{"formula": "HfTi2C", "sg": "Cmmm", "case": "(100) surface, 6.9 Å film", "xc": "hybrid DFT (HSE06)", "remark": "doubtful: it includes the strain energy of another functional's geometry", "surface energy [J/m2]": 1.96}